Computed values

[PBE surface energies in the Wulff construction] ScBe (B2) at Be richness 0.2: percentage of exposed {100} facets = 56.4 %
[Quantum ESPRESSO (PBE, unrelaxed)] AuAl₂ (C₁) phase at Al richness 1: percentage of exposed {100} facets = 2.03 %, dominant facet fraction = 62.5 %, mean work function = 4.44 eV
[VASP (PBEsol)] RuGa (B₂) phase at Ga richness 0.8: percentage of exposed {100} facets = 89.1 %, dominant facet fraction = 89.1 %, work-function spread across facets = 97 meV, mean surface stress = -1.52 N/m
[our DFT code (PBE, five facets)] L1_2 Pd₃Y at Y richness 0.32: percentage of exposed {100} facets = 18.6 %, work-function spread across facets = 356 meV, mean surface stress = 0.974 N/m
[VASP (PBEsol)] L1_2 Ga₃Sc at Sc richness 0.2: percentage of exposed {100} facets = 36.8 %, dominant facet fraction = 46.5 %, mean work function = 4.26 eV, mean surface stress = 2.11 N/m
[PBE surface energies in the Wulff construction] ZrN (B₁) phase at N richness 0.5: percentage of exposed {100} facets = 83.0 %
[our DFT code (PBE, five facets)] TiW (B₂) phase at W richness 0.2: percentage of exposed {100} facets = 81.8 %, mean work function = 3.35 eV, mean surface stress = 0.489 N/m
[VASP (PBEsol)] L1_2 Al₃Sc at Sc richness 0.2: percentage of exposed {100} facets = 31.6 %, dominant facet fraction = 34.5 %, mean work function = 4.23 eV, mean surface stress = 1.69 N/m
[our DFT code (PBE, five facets)] ScCo (B₂) phase at Co richness 0.25: percentage of exposed {100} facets = 75.3 %, mean work function = 3.29 eV, mean surface stress = 0.293 N/m
[VASP (PBEsol)] ScIr (B2) at Ir richness 0.9: percentage of exposed {100} facets = 13.1 %, dominant facet fraction = 59.2 %, mean work function = 3.45 eV
[Quantum ESPRESSO (PBE, unrelaxed)] PtAl₂ (C₁) phase at Al richness 1: percentage of exposed {100} facets = 18.1 %, mean work function = 4.22 eV
[VASP (PBEsol)] L1_2 Ti₃Al at Al richness 0: percentage of exposed {100} facets = 45.2 %, work-function spread across facets = 397 meV, mean surface stress = 1.53 N/m
[VASP (PBEsol)] YAu (B₂) phase at Au richness 1: percentage of exposed {100} facets = 4.69 %, work-function spread across facets = 247 meV, mean surface stress = 1.73 N/m
[our DFT code (PBE, five facets)] AuIn₂ (C₁) phase at In richness 0.8: percentage of exposed {100} facets = 5.92 %, mean work function = 3.97 eV, work-function spread across facets = 47 meV, mean surface stress = 0.336 N/m
[our DFT code (PBE, five facets)] VOs (B2) at Os richness 1: percentage of exposed {100} facets = 10.3 %, mean work function = 4.38 eV
[our DFT code (PBE, five facets)] RhAl (B₂) phase at Al richness 0.88: percentage of exposed {100} facets = 0.000 %, work-function spread across facets = 186 meV, mean surface stress = 1.45 N/m
[VASP (PBEsol)] ScRh (B₂) phase at Rh richness 0.9: percentage of exposed {100} facets = 1.37 %, dominant facet fraction = 83.0 %, mean work function = 3.91 eV
[our DFT code (PBE, five facets)] L1_2 Pd₃Au at Au richness 1: percentage of exposed {100} facets = 18.5 %, dominant facet fraction = 81.5 %, work-function spread across facets = 10 meV, mean surface stress = 0.417 N/m
[our DFT code (PBE, five facets)] AuCu (B₂) phase at Cu richness 0: percentage of exposed {100} facets = 2.45 %, dominant facet fraction = 54.8 %, work-function spread across facets = 86 meV, mean surface stress = -0.714 N/m